First-principles data

* MgV2Ga4 (I4/mmm), tantalum substituting for vanadium, 1 in every 8 substituted: r2SCAN+D3(BJ) (remark: doubtful) spin polarisation near the Fermi level -0.45 %, net spin moment of the cell 0.592 μB, largest spin moment on one atom 1.991 μB
* Cs2LiBi (Cmcm), tin substituting for bismuth, 1 in every 8 substituted: PBEsol substitution energy 1.44 eV
* B20 PtAl (P213), (001) surface, 9.7 Å film: r2SCAN work function 4.55 eV
* LuSn2(001) slab (Cmcm), d_slab = 4.3 Å: BEEF-vdW work function 3.92 eV
* PtSbSe(010) slab (Pmn2_1), d_slab = 15.5 Å: BEEF-vdW density of states within about 0.2 eV of the Fermi level 0.497 states/eV per atom
* V2Mo13(001) slab (P-1), d_slab = 12.7 Å: PBEsol calculated band gap 0.00 eV
* In2CuCl2Br2 (I4/mmm): PBEsol density of states within about 0.4 eV of the Fermi level 0.474 states/eV per atom
* Cd2ZnSeTe2 (I-4m2), (100) surface, 6.6 Å film: TASK ionization energy 5.47 eV
* hexagonal tungsten monocarbide (P-6m2), magnesium substituting for tungsten, 6.25% Mg-doped: r2SCAN density of states within about 0.4 eV of the Fermi level 0.280 states/eV per atom
* SrCuIn3 (I4mm): PBEsol lowest optical phonon at the zone centre (negative if imaginary) 65.17 cm⁻¹
* Sr2AgCuAs2 (Amm2): r2SCAN lattice constant a 8.471 Å, lattice constant b 4.409 Å, lattice constant c 7.635 Å, density 5.782 g/cm³, mean distance to the nearest neighbour 2.795 Å, mean distance from As to its 3 nearest neighbours 2.545 Å
* YGe (I4_1/amd): PET-MAD-S 1.6 (machine-learned potential) volume 23.1 Å³/atom
* Lu3Ru2Ge3(110) slab (Cmcm), d_slab = 7.8 Å: PBEsol density of states within about 0.2 eV of the Fermi level 0.608 states/eV per atom
* ZrTeHI (R3m): r2SCAN mean electron mass 0.66 m_e
* BaCaFeN2 (C2/m): HISS (remark: not the ground state) largest spin moment on one atom 2.577 μB
* purple plague (AuAl2) (Fm-3m): HSE06 density of states within about 0.4 eV of the Fermi level 0.264 states/eV per atom
* Pt5Se9Te (P3m1), neutral selenium vacancy (site 7 of 9), supercell size: 45 atoms: OFR2 density of states within about 0.4 eV of the Fermi level 0.287 states/eV per atom
* BaIrIn4 (Pmma), Pb substituting for In (next to 2 Ir), 1 in 16: PBEsol density of states within about 0.4 eV of the Fermi level 0.316 states/eV per atom
* Co2InSn2Pb (Cmmm): HSE06 (remark: doubtful: it includes the strain energy of another functional's geometry) energy of mixing from CoInSn and CoSnPb in the P4/mbm structure 0.327 meV/atom
* Ti4ZnGeC2 (P-6m2): r2SCAN volume 13.5 Å³/atom
* Sc3AuO6 (P-1): r2SCAN energy of formation -2.93 eV/atom
* MgAg8Sn2 (C2/m): r2SCAN energy of formation -0.01 eV/atom
* Y2Zn2Al (P4/mbm): PBEsol density of states within about 0.2 eV of the Fermi level 0.882 states/eV per atom, shear modulus (Hill average) 36.86 GPa, Young's modulus (Hill average) 94.37 GPa, elastic constant C11 114.8 GPa, elastic constant C12 31.57 GPa, elastic constant C13 62.70 GPa
* MgPb6S7(001) slab (C2/m), d_slab = 9.1 Å: LDA ionization energy 4.87 eV